Task: estimate the DFT-r2SCAN result for rhombohedral MgGeF6 (0001) in R-3 (a half layer of Mg termination above 3 F, from the bulk band edges).
Answer: ionization potential 11.6 eV

Q: What does DFT-HSE06 give for triclinic CuC2NH2Br (01-1) in P-1 (H termination above Br, from the bulk band edges)?
A: The ionization potential is 5.5 eV.

Task: estimate the DFT-HSE06 result for the (100) surface of Ba3MgGeN4 in Pnna (ending in 2 Ba over 2 N and 2 N, from the bulk band edges) (remark: The ionisation energy lies outside the usual range, so it may be wrong).
Answer: ionization potential 1.6 eV

Q: What does DFT-HSE06 give for monoclinic LiYSiO4 (011) in P21/c (Li termination above O, from the bulk band edges)?
A: The ionization potential is 6.8 eV.

Q: What does DFT-r2SCAN give for the (001) surface of Cu3PSe4 in I-42m (ending in half a plane of Cu over 2 Se, from the bulk band edges)?
A: The ionization potential is 4.6 eV.

Task: estimate the DFT-r2SCAN result for monoclinic SrInF5 (110) in C2/c (F termination above F and F, from the bulk band edges).
Answer: ionization potential 11.5 eV

Task: estimate the DFT-HSE06 result for monoclinic C16H14CaN2O4 (010) in C2/c (2 O termination above 2 H and 2 H, from the bulk band edges).
Answer: ionization potential 6.8 eV

Q: What does DFT-HSE06 give for tetragonal La2NbO5 (321) in I4/m (O termination above O and LaNbO, from the bulk band edges)?
A: The ionization potential is 6.2 eV.